DFT results

Formula; Case; Theory; Remark; Transition level above valence band of amorphous La2O3 (+3/+2) [eV]
near-interfacial V_O defect with one H atom added, a-La2O3 on a-SiO2; 0.5 Å into the amorphous La2O3 from interface 1; TASK; "one site in one model; a metastable level in HSE06; the passivant doesn't stay bonded at the defect; a nearby site is lower; a lower state of another sort isn't counted; includes a wider rearrangement of the stack; an unsure charge correction; the same calculation in HSE06 missed its lab check"; 1.11